Crystal & Space group & Theory & Calculated band gap [eV] \\
\hline
lithium scandium bromide (Li3ScBr6) & C2 & HSE06 hybrid DFT & 4.4 \\
K3OI & Pm-3m & HSE06 hybrid DFT & 2.4 \\
V3Cu11Sb2 & P4mm & r2SCAN meta-GGA & 0.0 \\
Cu2SiTe3 & Cc & HSE06 hybrid DFT & 0.9 \\
barium hexaselenodiphosphate(IV) (Ba2P2Se6) & P21/c & r2SCAN+rVV10 & 2.5 \\
1T-zirconium(IV) telluride & - & r2SCAN meta-GGA & 0.0 \\
SrO2 & I4/mmm & HSE06 hybrid DFT & 4.7 \\
EuCuSeF & P4/nmm & r2SCAN meta-GGA & 0.3 \\